Simulation summary

Formula	Space group	Case	Theory	Remark	Substitution energy E_sub [eV]
TiW2Si2C5	P3m1	silicon-site aluminum (AlSi) (site 2 of 2), on 1 of 8 sublattice sites	HSE06	-	-0.34
intermetallic Pt3Al	P4/mbm	platinum-site rhodium (RhPt) (site 3 of 3), on 1 of 24 sublattice sites	MS-B86bl	doubtful: it includes the strain energy of another functional's geometry	0.25
zirconium rhodium boride (ZrRh3B)	Pm-3m	rhodium-site palladium (PdRh), on 1 of 24 sublattice sites	r²SCAN	-	0.97
ordered CdSe0.125Te0.875	P3m1	selenium-site arsenic (AsSe), on 1 of 4 sublattice sites	r²SCAN	-	2.06
stibnite Sb2S3	Pnma	sulfur-site arsenic (AsS) (2-fold site), on 1 of 24 sublattice sites	r2SCAN+D3(BJ)	-	1.60
intermetallic Nb3Ni	Pm-3n	nickel-site cobalt (CoNi), on 1 of 8 sublattice sites	rev-vdW-DF2	doubtful: it includes the strain energy of another functional's geometry	0.04
Sc5Co2Au	Fmmm	Li substituting for Au, 1 in 4	r²SCAN	-	2.64
Ba3Sn5	Cmcm	Ca substituting for Ba (10-fold site), 1 in 12	SevenNet-0 (machine-learned potential)	-	0.52